Calculated properties

When HfNi4Cu (space group F-43m, no. 216) is calculated with TM, the density of electronic states g(E) within roughly 0.2 eV on either side of the Fermi level is 0.611 states/eV per atom.